| Crystal | Symmetry | Functional | Excess enthalpy over a mechanical mixture of P42/mnm ZnF₂ and P42/mnm MgF₂ [meV per atom] |
|---|---|---|---|
| MgZnF₄ | I4₁md, No. 109 | PBEsol | 1.539 |